First-principles data

Rb2I3BrF2 (Amm2, no. 38), Amm2 order with 0% unlike pairs by PBEsol -> electron effective mass m* 0.34 mₑ
InSbS2 (R3m, no. 160), +1.5% biaxial strain in the (0001) plane, other dimensions held by HSE06 -> electron effective mass m* 0.82 mₑ
La2Te2S (R-3m, no. 166), +1.5% biaxial strain in the (0001) plane by r2SCAN+D3(BJ) -> electron effective mass m* 0.65 mₑ
Mg2CdZn2Se5 (I-4m2, no. 119), +3.6% uniaxial strain along [100] by r²SCAN -> electron effective mass m* 0.16 mₑ
CsAuC2 (P4_2/mmc, no. 131) by HSE06 -> electron effective mass m* 0.39 mₑ
SrTiV2O8 (P-3, no. 147), on the lattice of SrGeV2O8 by PBEsol -> electron effective mass m* 1.27 mₑ
ScCuS2 (R-3m, no. 166) by PBEsol -> electron effective mass m* 0.64 mₑ
C6H14F2N2O10Sn2 (P-1, no. 2), at 3 GPa by r2SCAN+rVV10 (remark: doubtful) -> electron effective mass m* 2.78 mₑ
C4H9N7 (P2_1/m, no. 11), at 2 GPa by PBEsol+D3 (remark: doubtful) -> electron effective mass m* 2.06 mₑ
Al7P2AsSb4 (R3m, no. 160) by PBEsol (remark: doubtful: the gap is so narrow that the bands may be inverted) -> electron effective mass m* 0.13 mₑ
MgLaNO (Pca21) by r²SCAN (remark: doubtful) -> electron effective mass m* 1.14 mₑ
InAsS (C2/m, no. 12) by PBEsol+D3(BJ) -> electron effective mass m* 0.19 mₑ